Relaxed structures from a DFT study of these cases:
- a layer of atomic F on the Si-terminated PtSi(011) surface; axes b < a < c, 5.1 F atoms/nm²
- subsurface interstitial F under the Si-terminated PtSi(011) surface; axes b < a < c
- inward diffusion of F at the Si-terminated PtSi(011) surface; axes b < a < c
- outward diffusion of F at the Si-terminated PtSi(011) surface; axes b < a < c
- the transition state for diffusion of F into the Si-terminated PtSi(011) surface; axes b < a < c

They can include metastable forms, forms that only their symmetry keeps from distorting, and reference structures, such as a clean host or a free molecule. Many lattices were held, and may come from another functional. Learned potentials proposed many of the starting structures, and made any amorphous part.

A slab (4 F, 32 Pt and 32 Si atoms), relaxed in rev-vdW-DF2 with the first 20 atoms held:
68
Lattice="8.9815 0 0 -1.863 8.7861 0 0 0 24.9" pbc="T T F"
Si 0.197 2.176 5.5
Si 5.962 3.749 5.5
Si 3.756 6.569 5.5
Si 0.54 8.143 5.5
Pt 2.426 1.629 6.359
Pt 6.959 1.682 6.359
Pt 5.985 6.022 6.359
Pt 1.537 6.075 6.359
Pt -0.69 4.241 6.709
Pt 3.758 4.189 6.709
Pt -1.664 8.582 6.709
Pt 2.869 8.634 6.709
Si 4.755 2.121 7.567
Si 1.539 3.695 7.567
Si -0.667 6.514 7.567
Si 5.098 8.088 7.567
Si 1.659 0.991 8.597
Si 7.425 2.565 8.597
Si 5.218 5.384 8.597
Si 2.002 6.958 8.597
Pt 3.861 0.45 9.508
Pt 8.389 0.495 9.458
Pt 2.97 4.922 9.499
Pt 7.418 4.867 9.523
Pt 5.2 3.037 9.762
Pt 0.732 3.085 9.797
Pt -0.226 7.423 9.817
Pt 4.288 7.462 9.842
Si 6.121 0.949 10.636
Si 3.009 2.581 10.703
Si 0.748 5.345 10.655
Si 6.536 6.94 10.694
Si -0.192 1.361 11.649
Si 6.646 4.234 11.74
Si 3.424 5.887 11.718
Si 1.202 8.62 11.758
Pt 4.395 3.889 12.449
Pt 1.845 1.802 12.628
Pt -0.189 3.717 12.714
Pt -1.018 8.035 12.689
Pt 6.681 1.838 12.795
Pt 1.234 6.243 12.84
Pt 3.405 8.083 12.794
Pt 5.75 6.302 12.933
Si 2.142 4.091 13.625
Si -0.988 5.78 13.762
Si 5.776 8.547 13.761
F 3.69 1.953 13.942
Si 5.02 1.11 14.363
Si 4.876 4.559 14.926
Si 1.308 0.228 15.019
Si 8.034 2.988 14.995
Si 2.644 7.392 15.116
Pt 1.361 2.522 15.738
Pt 0.351 6.851 15.694
Pt 2.612 5.044 15.808
Pt 4.91 6.913 15.823
Pt 8.009 0.692 15.918
Pt 7.104 5.097 15.87
Pt 5.836 2.481 16.073
Pt 3.606 0.604 16.284
Si 0.38 4.579 16.729
Si 7.157 7.376 16.772
Si 3.552 3.04 16.85
Si 5.881 0.09 17.05
F 0.252 4.393 18.331
F -1.605 7.639 18.352
F 4.002 8.634 18.648

A slab (4 F, 32 Pt and 32 Si atoms), relaxed in rev-vdW-DF2 with the first 20 atoms held:
68
Lattice="8.9815 0 0 -1.863 8.7861 0 0 0 24.9" pbc="T T F"
Si 0.197 2.176 5.5
Si 5.962 3.749 5.5
Si 3.756 6.569 5.5
Si 0.54 8.143 5.5
Pt 2.426 1.629 6.359
Pt 6.959 1.682 6.359
Pt 5.985 6.022 6.359
Pt 1.537 6.075 6.359
Pt -0.69 4.241 6.709
Pt 3.758 4.189 6.709
Pt -1.664 8.582 6.709
Pt 2.869 8.634 6.709
Si 4.755 2.121 7.567
Si 1.539 3.695 7.567
Si -0.667 6.514 7.567
Si 5.098 8.088 7.567
Si 1.659 0.991 8.597
Si 7.425 2.565 8.597
Si 5.218 5.384 8.597
Si 2.002 6.958 8.597
Pt 8.388 0.496 9.421
Pt 3.86 0.456 9.54
Pt 7.414 4.84 9.537
Pt 2.954 4.929 9.466
Pt 5.189 3.032 9.79
Pt -0.261 7.423 9.789
Pt 0.759 3.06 9.853
Pt 4.294 7.453 9.853
Si 6.165 0.936 10.623
Si 2.997 2.567 10.705
Si 0.72 5.341 10.66
Si 6.527 6.924 10.737
Si -0.022 1.394 11.617
Si 6.612 4.21 11.75
Si 3.382 5.928 11.674
Si 1.185 8.555 11.71
Pt 4.237 3.939 12.447
Pt -1.027 8.108 12.64
Pt 6.966 1.789 12.657
Pt -0.116 3.756 12.743
Pt 1.212 6.256 12.846
Pt 3.4 8.073 12.837
Pt 2.094 1.883 12.886
Pt 5.721 6.259 12.984
Si 2.156 4.161 13.786
Si -1.005 5.825 13.761
Si 5.687 8.54 13.796
Si 3.996 0.981 13.891
F 5.105 2.222 13.927
Si 1.194 0.359 14.986
Si 7.959 3.107 15.04
Si 4.795 4.736 15.07
Si 2.582 7.532 15.195
Pt 0.259 6.995 15.7
Pt 1.298 2.671 15.765
Pt 4.859 7.095 15.836
Pt 7.932 0.849 15.892
Pt 2.524 5.218 15.92
Pt 7.048 5.232 15.881
Pt 3.465 0.854 16.13
Pt 5.779 2.733 16.369
Si 0.292 4.706 16.772
Si 7.083 7.525 16.804
Si 3.513 3.216 16.904
Si 5.781 0.374 16.962
F 0.141 4.528 18.371
F 7.315 7.763 18.385
F 3.741 8.756 18.521
